Computed values

| compound | theory | computed E_gap [eV] |
|---|---|---|
| orthorhombic potassium calcium trichloride | DFT-HSE06 | 7.09 |